3C-SiC (F-43m) with Pb on 3.12% of the C sites (1.5×10²¹ cm⁻³), periodic array of neutral dopants, at the undoped r2SCAN lattice, no spin-orbit coupling by LAK on r2SCAN geometries (remark: not checked against measurements; the valence band edge is ill-defined) -> calculated mean energy of the Pb p level in the gap (above the valence band edge) 0.98 eV, calculated bottom of the Pb p level in the gap (above the valence band edge) 0.62 eV, calculated top of the Pb p level in the gap (above the valence band edge) 1.27 eV, filling of the Pb p level in the gap 100 %, share on Pb of the Pb p level in the gap 32 %